DFT results

1. CoSi2, A step (close-packed, with a square microfacet) on the (111) surface, fluorite structure, unreconstructed, terrace ending in a whole Si-Co-Si layer, one layer high, from the vicinal (113) surface with terraces 5.4 Å wide, second lowest-energy edge termination in PBEsol at midway chemical potentials, whose least coordinated atom is Si with 5 neighbours, stoichiometric: RPBE on rescaled PBEsol geometries (remark: the same calculation in r2SCAN+rVV10 missed its lab check) step formation energy per period 1001 meV, step formation energy per length 263.0 meV/Å
2. Cu (space group Fm-3m), surface step with line direction [001] on the (110) plane, unreconstructed, monatomic step, from vicinal (210), terrace width 3.8 Å: RPBE on rescaled PBEsol geometries (remark: the same calculation in r2SCAN+rVV10 missed its lab check) step formation energy per period 122 meV, step formation energy per length 33.2 meV/Å